First-principles data

Q: What does MS1 give for Ti2Si in P63/mmc?
A: The energy relative to the P6̄2m phase is 64.74 meV per atom.

Task: estimate the SCAN result for PtAg₅ intermetallic in P4/mmm, tetragonal (remark: doubtful: it includes the strain energy of another functional's geometry).
Answer: energy relative to the P6̄2m phase -0.41 meV per atom

Q: What does PBEsol give for Cu₂Si (copper silicide) in Immm, orthorhombic?
A: The energy relative to the P6̄2m phase is -9.43 meV per atom, the Poisson's ratio (Hill) is 0.349, the longitudinal wave speed c_L in a polycrystal is 5.543 km s⁻¹, the v_t (polycrystal) is 2.667 km s⁻¹ and the elastic-constant Debye temperature T_D is 391.4 K.